Calculated properties

Hf₂ZrO₃N₂ in Cmcm, no. 63 / r2SCAN / average volume per atom 14 A^3/atom